Computed values

Within ωB97M-V/SMD//B3LYP-D4, the second transition state in the aqueous cleavage of the Si-O bond of SiF3-OSi(OH)3 (a cluster model of SiO2) by water (helped by F⁻) (3 further explicit waters, etchant at 1 mol/L, associative path; at this point: Si-O forms) is found to have a Si-O Wiberg bond order (bond to the leaving group) of 0.66, an intrinsic atomic orbital charge on the central Si of 2.01 e, an intrinsic atomic orbital charge on the leaving O of -1.03 e and a Si-O Wiberg bond order (forming bond) of 0.04.

Within ωB97X-D3(BJ), gaseous PtCp2⁺ (doublet, cation of: bis(cyclopentadienyl)platinum) is found to have a Hirshfeld charge on the Pt atom of 0.49 e, a Hirshfeld charge on each cyclopentadienyl ligand of 0.25 e, a Hirshfeld spin population on the Pt atom of 0.44 and a Hirshfeld spin population on each cyclopentadienyl ligand of 0.28.

CH<sub>3</sub>O adsorbed on the Ir(111) surface precovered with 9.7 × 10^14 O atoms/cm² (1.03 nm² surface supercell) was studied in rev-vdW-DF2 (remark: the layer rearranges into a higher form than its reference, and a lower one may exist; the search may have missed a lower arrangement of the layer), where its net Bader charge on the adsorbate equals -0.29 e, its work function change on adsorption equals -0.33 eV and its highest harmonic wavenumber of the adsorbate equals 2979 cm-1.

Within harmonic transition-state theory on rev-vdW-DF2, the reaction SiH2I2* → SiH2I* + I* on Si/Ti-terminated Ti5Si3(0001) (remark: this method missed its lab check on barriers; the program warned about an electronic state; an adsorbate has partly split; it probably has a faster way to split) is found to have a log10 of the forward rate constant in s⁻¹ (200 °C) of 9.0, a log10 of the forward rate constant in s⁻¹ (300 °C) of 9.6 and a log10 of the forward rate constant in s⁻¹ (400 °C) of 10.0.

A surface Mo atom (bonded to 10 Mo, and to O of the adsorbate; 1.2 Å below the adsorbate-free surface's top heavy atom) beside reacted BuPO3H2 (split into C4H10O3P (on Mo) and H (on O)) on O(2×1)/Mo(110) with threefold-hollow adsorption at θ_O = 0.5 (adsorbed at a surface density of 0.55 × 10¹⁴ per cm²) was studied in r²SCAN+rVV10 (remark: other products may be lower), where its shortest bond length Mo-Mo equals 2.55 Å, its longest bond length Mo-Mo equals 3.21 Å and its bond length Mo-O (to the adsorbate) equals 2.16 Å.

a rearranged form of amorphous SiO2 with OH, after adsorbing 4.1 HF per nm² (1.45 nm² cell) was studied in RPBE//r²SCAN+rVV10 (remark: a rebuilt layer, which a real surface needn't reach; one patch of a glass that a learned potential made), where its shift of the vacuum level from the unmodified surface (against the potential deep in the slab) equals 0.35 eV.

gaseous ZnMe(CH2tBu) (name: methyl(neopentyl)zinc) was studied in G0W0@ωB97X-D3(BJ)//ωB97X-D3(BJ) (remark: not checked against measurements), where its binding energy of occupied level 14 (counted from the highest, with levels of like energy grouped) equals 16.5 eV, its binding energy of occupied level 15 (counted from the highest, with levels of like energy grouped) equals 17.7 eV, its binding energy of occupied level 16 (counted from the highest, with levels of like energy grouped) equals 21.3 eV, its binding energy of occupied level 17 (counted from the highest, with levels of like energy grouped) equals 21.6 eV, its binding energy of occupied level 18 (counted from the highest, with levels of like energy grouped) equals 22.2 eV and its binding energy of occupied level 19 (counted from the highest, with levels of like energy grouped) equals 25.6 eV.

Al-site Na (NaAl) in alpha-Al<sub>2</sub>O<sub>3</sub> (charge -1, spin 1/2, about C1 symmetry, nucleus: Al with 6 O at 1.86 to 1.97 Å, 2.92 Å from the atom with the most spin) was studied in hybrid DFT (HSE06) (remark: the isotropic part lacks core polarization), where its isotropic ²⁷Al hyperfine coupling a equals -6.60 MHz and its axial ²⁷Al hyperfine coupling b (A∥ = a + 2b) equals 0.69 MHz.